Simulation summary

We ran RPBE ΔSCF on r2SCAN+rVV10 geometries on a C atom (bonded to 3 H and C; one of 2 alike) of intact adsorbed acetylacetone (enol) on pristine TiN(100) (coverage 0.86 per nm²) (remark: its lab check passed, but had no case like this; the hole is probably overscreened in this small cell) and found that its carbon 1s electron binding energy below the Fermi level after calibration against a single experimental peak is 285.29 eV.